{"compound": "2H-tungsten(IV) selenide", "system": "antimony-on-tungsten substitution (SbW)", "method": "r²SCAN+rVV10", "nearest-neighbour Sb–Se distance, charge state 0 [Å]": 2.61, "displacement of Sb from the lattice site in charge state 0 [Å]": 0.30, "nearest-neighbour Sb–Se distance, charge state -1 [Å]": 2.62, "displacement of Sb from the lattice site in charge state -1 [Å]": 0.29, "nearest-neighbour Sb–Se distance, charge state -2 [Å]": 2.66, "displacement of Sb from the lattice site in charge state -2 [Å]": 0.18}
{"compound": "zinc-blende ZnSe", "space_group": "F-43m, no. 216", "system": "antimony-on-zinc substitution (SbZn)", "method": "DFT (r2SCAN)", "nearest-neighbour Sb–Se distance, charge state 0 [Å]": 2.68, "displacement of Sb from the lattice site in charge state 0 [Å]": 0.90, "nearest-neighbour Sb–Zn distance, charge state -1 [Å]": 2.67, "displacement of Sb from the lattice site in charge state -1 [Å]": 1.05}